DFT results

Calculations on La2RuPt3P4 in P-4m2, No. 115 with r²SCAN yield a density of states at the Fermi level with spin-orbit coupling of 0.32 per eV per atom and a cohesive energy with SOC of 5.37 eV/atom.
Calculations on La2Pd4ZnSn3 in P-4m2, No. 115 with r²SCAN yield a density of states at the Fermi level with spin-orbit coupling of 0.58 per eV per atom.
With r²SCAN, we obtain for Li7Pb2 in P-3m1, No. 164 a density of states at the Fermi level with spin-orbit coupling of 0.20 per eV per atom.
With r²SCAN, we obtain for BaMg2Pb2 in P4/nmm a density of states at the Fermi level with spin-orbit coupling of 0.27 per eV per atom.
With r²SCAN, we obtain for Ca2Rh2In3Sn in Cm, No. 8 a density of states at the Fermi level with spin-orbit coupling of 0.48 per eV per atom.
With r²SCAN, we obtain for NiPt in P2/m, No. 10 a density of states at the Fermi level with spin-orbit coupling of 0.61 per eV per atom and a cohesive energy with SOC of 4.95 eV/atom.
With r²SCAN, we obtain for Ca2Ir3AgGe4 in P-4m2, No. 115 a density of states at the Fermi level with spin-orbit coupling of 0.54 per eV per atom.
With r²SCAN, we obtain for Ba2IrPdGa6 in R-3m, No. 166 a density of states at the Fermi level with spin-orbit coupling of 0.51 per eV per atom.
Calculations on NbNi12Sn3 in P4/mmm with r²SCAN yield a density of states at the Fermi level with spin-orbit coupling of 0.23 per eV per atom.
With r²SCAN, we obtain for LaPdAuZn in R3m, No. 160 a density of states at the Fermi level with spin-orbit coupling of 0.46 per eV per atom.
Calculations on Nb3Ir2Pd in P4/mmm, No. 123 with r²SCAN yield a density of states at the Fermi level with spin-orbit coupling of 0.78 per eV per atom.
Calculations on Cu3NpCl8 in P-1, No. 2 with r2SCAN+rVV10 yield a density of states at the Fermi level with spin-orbit coupling of 0.48 per eV per atom.